PBEsol predicts that MgMnMo2O8 (magnesium manganese molybdenum oxide) [P2, No. 3] has a cell volume per atom of 10.8 Å^3/atom. When CaSi2 (C12, R-3m) is measured, the density is 2.5 g/cm³. r²SCAN predicts that CaSi2 (calcium silicide) [P42/mnm, No. 136] has a ρ_calc of 1.673 g/cc, an average nearest-neighbor distance of 2.379 Å, a cell parameter a of 5.609 Å, a c of 6.074 Å and an average first-shell bond length around the Si site of 2.115 Å.